Crystal; Space group; Theory; Volume [Å³/atom]
ZnAgIn2Ba; I4mm; SevenNet-l3i5 (machine-learned potential); 26.9